DFT results

| Compound | Symmetry | Theory | Result |
|---|---|---|---|
| C₄O₂N₄S₂ | C2/m, monoclinic | PBE+D3 | D_calc 1.92 g/cm3 |
| NbBr4F | I-4 | vdW-DF-cx | D_calc 3.97 g/cm3 |
| Sr₂NbMoO₆ | P4/mbm, tetragonal | r²SCAN | D_calc 5.92 g/cm3; signed distance to the hull of all other phases (positive above) 16 meV per atom; cohesive energy per atom 6.17 eV/atom; D(EF) 0.12 per eV per atom |
| Rb₂FeO₃ | Cmcm, orthorhombic | r2SCAN+U | D_calc 4.50 g/cm3; signed distance to the hull of all other phases (positive above) 21 meV per atom |